Computed values

Task: estimate the r2SCAN result for Co4Ge3As(210) [#31].
Answer: H adsorption energy (r2SCAN) -0.40 eV, S adsorption energy (r2SCAN) -1.10 eV and r2SCAN-calculated ΔΔE_ads(H − S) 0.70 eV

Task: estimate the r²SCAN+rVV10 result for KSr2Ta4Ru8Sn4 [#123].
Answer: E_form -0.41 eV/atom

Q: What does r2SCAN give for B6O3N4 [#189]?
A: The density ρ is 2.00 g cm⁻³, the energy above the lowest-energy combination of other phases is 10 meV per atom and the E_coh is 6.80 eV/atom.

Task: estimate the r²SCAN+rVV10 result for CsIr2B2 [#70].
Answer: theoretical band gap 0.00 eV

Q: What does r2SCAN give for Co3Rh3Al2 [P4/mmm] (remark: the magnetic order is undecided)?
A: The site magnetic moment (max.) is 2.15 μ_B, the volume magnetization μ_0M is 0.78 T, the magnitude of the spin polarization at the Fermi level is 70 % and the magnetic energy difference ΔE = E_other − E_FM (lowest-energy other order) is 2.2 meV per magnetic atom.

Task: estimate the r²SCANh result for CuMg14BS16 [Cm].
Answer: volume 21.4 Å3/atom

Q: What does r2SCAN give for Cd3GeAs2S2(114) [#115]?
A: The ionization energy is 5.42 eV.

Task: estimate the r2SCAN result for ZrGaGe2(010) [#63].
Answer: work function 4.81 eV

Q: What does r2SCAN give for elpasolite Cs2NaScF6 [#225]?
A: The volume is 17.1 Å3/atom.

Q: What does r2SCAN give for Ta2W9N18 [#189]?
A: The volume is 10.7 Å3/atom.

Q: What does r²SCAN+rVV10 give for Li12Ag12Cu10Se3I32 [#143] (remark: the magnetic order is undecided)?
A: The net magnetic moment μ is 0.03 μ_B/atom.

Q: What does r2SCAN give for the (10-14) surface of Mn2Ni3In [P-3m1]?
A: The E_surf is 1.59 J m-2.